formula & symmetry & functional & volume [A^3/atom] \\
\hline
BaNa4As2 & R-3m, No. 166 & r2SCAN & 27 \\